Computed values

HfTa<sub>2</sub>Nb<sub>2</sub>C<sub>5</sub> [Cm], (010) slab, 4.5 Å thick film by GGA-PBE → calculated band gap 0.00 eV